Computed values

r2SCAN predicts that monoclinic Ta₄Ti₃Ba₂O₁₈ (P2₁/c) has an electrons per atom (filled shells, Ba 5p) of 5.9, a band centre from the valence band top (filled shells, Ba 5p) of -10.12 eV, an electrons per atom (filled shells, Ti 3d) of 1.9, a band centre from the valence band top (filled shells, Ti 3d) of -2.86 eV, an electrons per atom (filled shells, Ta 5d) of 2.3 and a band centre from the valence band top (filled shells, Ta 5d) of -3.48 eV.
r2SCAN gives monoclinic Au₂PdBa₆ (P2₁/c) an electrons per atom (filled shells, Ba 5p) of 6.0, a band centre from the Fermi level (filled shells, Ba 5p) of -14.50 eV, an electrons per atom (filled shells, Pd 4d) of 9.7, a band centre from the Fermi level (filled shells, Pd 4d) of -3.13 eV, an electrons per atom (filled shells, Au 5d) of 9.9 and a band centre from the Fermi level (filled shells, Au 5d) of -4.63 eV.
r2SCAN predicts that DyRe2 (P63/mmc) has an electrons per atom (filled shells, Dy 5d) of 2.3, a band centre from the Fermi level (filled shells, Dy 5d) of -2.38 eV, an electrons per atom (filled shells, Re 5d) of 5.9 and a band centre from the Fermi level (filled shells, Re 5d) of -2.76 eV.
r2SCAN predicts that monoclinic AuAg₂PdBa₆ (P2₁/c) has an electrons per atom (filled shells, Au 5d) of 9.8 and a band centre from the Fermi level (filled shells, Au 5d) of -4.88 eV.
r2SCAN+rVV10 gives orthorhombic K₃HCl₂ (Immm) an electrons per atom (filled shells, K 3p) of 6.0, a band centre from the valence band top (filled shells, K 3p) of -12.83 eV, an electrons per atom (filled shells, H 1s) of 1.6, a band centre from the valence band top (filled shells, H 1s) of -0.21 eV, an electrons per atom (filled shells, Cl 3p) of 5.8 and a band centre from the valence band top (filled shells, Cl 3p) of -2.51 eV.
r2SCAN gives tetragonal Co₂SrB₂ (I4/mmm) an electrons per atom (filled shells, Co 3d) of 7.9, a band centre from the Fermi level (filled shells, Co 3d) of -2.32 eV, an electrons per atom (filled shells, B 2p) of 2.7 and a band centre from the Fermi level (filled shells, B 2p) of -3.32 eV.
r2SCAN+rVV10 predicts that orthorhombic SO₂ (sulphur dioxide) (Aea2) has an electrons per atom (filled shells, S 3p) of 2.2, a band centre from the valence band top (filled shells, S 3p) of -4.87 eV, an electrons per atom (filled shells, O 2p) of 4.7 and a band centre from the valence band top (filled shells, O 2p) of -3.12 eV.
r2SCAN predicts that tetragonal Zn₂Ni₉Sb (P4/mmm) has an electrons per atom (filled shells, Ni 3d) of 8.9, a band centre from the Fermi level (filled shells, Ni 3d) of -1.86 eV, an electrons per atom (filled shells, Zn 3d) of 10, a band centre from the Fermi level (filled shells, Zn 3d) of -7.18 eV, an electrons per atom (filled shells, Sb 5s) of 1.6 and a band centre from the Fermi level (filled shells, Sb 5s) of -10.85 eV.
r2SCAN+U predicts that monoclinic NiLiSi₄O₁₀ (P2/c) has an electrons per atom (filled shells, Ni 3d) of 7.8, a band centre from the valence band top (filled shells, Ni 3d) of -4.40 eV, an electrons per atom (filled shells, Si 3p) of 0.9, a band centre from the valence band top (filled shells, Si 3p) of -4.84 eV, an electrons per atom (filled shells, O 2p) of 5.2 and a band centre from the valence band top (filled shells, O 2p) of -2.94 eV.
r2SCAN gives monoclinic Zn(HSO₄)₂ (zinc hydrogen sulfate) (P2₁/c) an electrons per atom (filled shells, Zn 3d) of 10, a band centre from the valence band top (filled shells, Zn 3d) of -3.69 eV, an electrons per atom (filled shells, H 1s) of 0.4, a band centre from the valence band top (filled shells, H 1s) of -8.42 eV, an electrons per atom (filled shells, S 3p) of 1.3 and a band centre from the valence band top (filled shells, S 3p) of -6.43 eV.
r2SCAN+U predicts that tetragonal V₂GaO₄ (I4₁/amd) has an electrons per atom (filled shells, O 2p) of 5.0 and a band centre from the Fermi level (filled shells, O 2p) of -5.56 eV.
r2SCAN+rVV10 gives orthorhombic MnAgTe₂ (Ibam) an electrons per atom (filled shells, Ag 4d) of 9.9, a band centre from the Fermi level (filled shells, Ag 4d) of -4.36 eV, an electrons per atom (filled shells, Mn 3d) of 5.5, a band centre from the Fermi level (filled shells, Mn 3d) of -3.26 eV, an electrons per atom (filled shells, Te 5s) of 1.9 and a band centre from the Fermi level (filled shells, Te 5s) of -11.18 eV.
r2SCAN gives rhombohedral Ag₅Mg₁₂Sr₂ (R3̄m) an electrons per atom (filled shells, Ag 4d) of 9.9 and a band centre from the Fermi level (filled shells, Ag 4d) of -5.16 eV.
r2SCAN gives monoclinic Au₂La₆CO (P2₁/c) an electrons per atom (filled shells, La 5d) of 2.0, a band centre from the Fermi level (filled shells, La 5d) of -1.82 eV, an electrons per atom (filled shells, La 4f) of 0.2, a band centre from the Fermi level (filled shells, La 4f) of -2.01 eV, an electrons per atom (filled shells, Au 5d) of 9.5 and a band centre from the Fermi level (filled shells, Au 5d) of -4.85 eV.
r2SCAN+rVV10 gives C16H21NOTi (P-1) an electrons per atom (filled shells, N 2p) of 3.7, a band centre from the valence band top (filled shells, N 2p) of -4.20 eV, an electrons per atom (filled shells, H 1s) of 0.7, a band centre from the valence band top (filled shells, H 1s) of -5.87 eV, an electrons per atom (filled shells, Ti 3d) of 2.3 and a band centre from the valence band top (filled shells, Ti 3d) of -2.01 eV.
r2SCAN+U predicts that monoclinic Ni₂ZnAgF₈ (C2/m) has an electrons per atom (filled shells, Ag 4d) of 9.3, a band centre from the valence band top (filled shells, Ag 4d) of -2.44 eV, an electrons per atom (filled shells, Zn 3d) of 10, a band centre from the valence band top (filled shells, Zn 3d) of -3.65 eV, an electrons per atom (filled shells, Ni 3d) of 8.1 and a band centre from the valence band top (filled shells, Ni 3d) of -2.32 eV.
r2SCAN predicts that tetragonal PtRhCr₂ (I4̄m2) has an electrons per atom (filled shells, Cr 3d) of 4.9, a band centre from the Fermi level (filled shells, Cr 3d) of -1.91 eV, an electrons per atom (filled shells, Rh 4d) of 8.3, a band centre from the Fermi level (filled shells, Rh 4d) of -2.70 eV, an electrons per atom (filled shells, Pt 5d) of 8.9 and a band centre from the Fermi level (filled shells, Pt 5d) of -3.85 eV.
r2SCAN gives PtCuAu (Cmcm) an electrons per atom (filled shells, Pt 5d) of 9.1, a band centre from the Fermi level (filled shells, Pt 5d) of -2.91 eV, an electrons per atom (filled shells, Cu 3d) of 9.8, a band centre from the Fermi level (filled shells, Cu 3d) of -2.35 eV, an electrons per atom (filled shells, Au 5d) of 9.7 and a band centre from the Fermi level (filled shells, Au 5d) of -4.60 eV.
r2SCAN predicts that rhombohedral SnAlAu₄Mg₂ (R3̄m) has an electrons per atom (filled shells, Sn 5p) of 3.4 and a band centre from the Fermi level (filled shells, Sn 5p) of -3.76 eV.
r2SCAN+rVV10 predicts that monoclinic GaSi₂Te₆ (C2/c) has an electrons per atom (filled shells, Te 5p) of 4.2 and a band centre from the Fermi level (filled shells, Te 5p) of -2.36 eV.
r2SCAN+rVV10 gives C14H16N2O6 (P21/c) an electrons per atom (filled shells, N 2p) of 3.7 and a band centre from the valence band top (filled shells, N 2p) of -4.98 eV.
r2SCAN gives orthorhombic AgPd₁₄Se (Amm2) an electrons per atom (filled shells, Pd 4d) of 9.3, a band centre from the Fermi level (filled shells, Pd 4d) of -2.44 eV, an electrons per atom (filled shells, Ag 4d) of 9.8, a band centre from the Fermi level (filled shells, Ag 4d) of -4.35 eV, an electrons per atom (filled shells, Se 4p) of 4.1 and a band centre from the Fermi level (filled shells, Se 4p) of -5.46 eV.
r2SCAN gives cubic RhTlFr₂F₆ (Fm3̄m) an electrons per atom (filled shells, F 2p) of 5.6 and a band centre from the valence band top (filled shells, F 2p) of -3.96 eV.
r2SCAN gives ZrRhGe (Pnma) an electrons per atom (filled shells, Zr 4d) of 3.0, a band centre from the Fermi level (filled shells, Zr 4d) of -2.35 eV, an electrons per atom (filled shells, Rh 4d) of 8.3, a band centre from the Fermi level (filled shells, Rh 4d) of -2.95 eV, an electrons per atom (filled shells, Ge 4s) of 1.3 and a band centre from the Fermi level (filled shells, Ge 4s) of -9.50 eV.